formula  symmetry  functional  excess of the least direct gap over the band gap by DD-r2SCANH [eV]
V2O5 (vanadium oxide)  Pnma, no. 62  DD-r2SCANH  0.16
Ca2VO4Cl  Pbcm, no. 57  DD-r2SCANH  0.00